DFT results

[vdW-DF] RhAu (I41/amd): lowest optical phonon frequency at Γ (imaginary shown as negative) = 107.7 cm^-1
[r²SCAN+D3(BJ)+SOC] weberite-type La3TaO7, +0.5% uniaxial strain along [100]: V/N = 15 Å3/atom
[r²SCAN] BaZnGeSi2 (I-4m2, #119): resistivity ρ at 300 K = 44 μΩ cm
[LDA (VWN)] SiBiSe3 (R-3, #148): calculated band-gap energy = 0.6 eV
[PBEsol] LaRu2Si2N (I4/mmm), +3% uniaxial strain along [110], other dimensions held: lowest optical phonon frequency at Γ (imaginary shown as negative) = 39.10 cm^-1
[r²SCAN+rVV10] Ba2SrPbPt2O6 (Cm, #8) (remark: doubtful): conduction-band effective mass = 0.41 m₀
[SevenNet-l3i5 (machine-learned potential)] MgHgSe2 (Pmn21, #31): E_form = -0.6 eV atom⁻¹
[rVV10] AuGaSe2 (P1, #1): calculated band-gap energy = 0.7 eV